Computed values

Within r2SCAN+rVV10, CuAu3Te4 [C2/m] is found to have a bulk modulus of 88 GPa.

CsRb$_{2}$AuPb$_{3}$Sn [Pmn2$_{1}$] was studied in r2SCAN+rVV10, where its bulk modulus equals 16 GPa.

Within r2SCAN meta-GGA, RbKBa$_{5}$MgFe$_{4}$W$_{2}$O$_{19}$ [P6$_{3}$mc] is found to have a bulk modulus of 100 GPa.

YZrNi$_{2}$Si$_{2}$ [P6$_{3}$/mmc] was studied in r2SCAN meta-GGA, where its bulk modulus equals 133 GPa.

Within r2SCAN meta-GGA, AlSbO$_{4}$ [P-42$_{1}$m] is found to have a bulk modulus of 221 GPa.

Within r2SCAN+U, CoO [P6$_{3}$/mmc] is found to have a bulk modulus of 188 GPa. Experiment gives CoO (Fm-3m) a bulk modulus of 183.3 GPa (298 K, adiabatic).

Within r2SCAN+rVV10, InRhO$_{2}$(OH)$_{2}$ [Pm] is found to have a bulk modulus of 172 GPa.

Within r2SCAN meta-GGA, AlB$_{3}$O$_{6}$ [C2/c] is found to have a bulk modulus of 238 GPa.

Within r2SCAN meta-GGA, FePd6Au [P4/mmm] is found to have a bulk modulus of 179 GPa.

Within r2SCAN meta-GGA, Ca$_{2}$Fe$_{4}$Si$_{3}$As [Amm2] is found to have a bulk modulus of 90 GPa.

Within r2SCAN+rVV10, Rh2TeO6 [P-31m] is found to have a bulk modulus of 83 GPa.

Fe3Co3N2 [P321] was studied in r2SCAN meta-GGA, where its bulk modulus equals 196 GPa.

ZrMnSi [Pnma] was studied in DFT (PBEsol), where its bulk modulus equals 160 GPa.

Within r2SCAN meta-GGA, Zr$_{5}$Pb$_{3}$O [P6$_{3}$/mcm] is found to have a bulk modulus of 119 GPa.

Within r2SCAN+rVV10, AlP3O6N2 [C2] is found to have a bulk modulus of 31 GPa.

Rb$_{8}$Sr$_{6}$Lu$_{6}$SnTe$_{7}$O$_{42}$ [P-1] was studied in r2SCAN meta-GGA, where its bulk modulus equals 143 GPa.

Within r2SCAN meta-GGA, Y$_{3}$IrO$_{6}$ [R-3] is found to have a bulk modulus of 104 GPa.

Lu$_{3}$MgN [Pm-3m] was studied in r2SCAN meta-GGA, where its bulk modulus equals 87 GPa.

C4P2F12 [P-1] was studied in r2SCAN+rVV10, where its bulk modulus equals 12 GPa.

Within r2SCAN meta-GGA, Cs$_{4}$AgAu$_{3}$ [Im-3m] is found to have a bulk modulus of 13 GPa.

Within r2SCAN meta-GGA, Fe$_{2}$Al$_{7}$Si$_{2}$ [P2$_{1}$/c] is found to have a bulk modulus of 125 GPa.

Within r2SCAN+U, AlVO(BO$_{3}$) [P2$_{1}$/c] is found to have a bulk modulus of 183 GPa.

Cu$_{2}$OF$_{2}$ [Fddd] was studied in r2SCAN+U+rVV10, where its bulk modulus equals 45 GPa.

Within r2SCAN meta-GGA, Mn$_{2}$GaPo [P4/nmm] is found to have a bulk modulus of 25 GPa.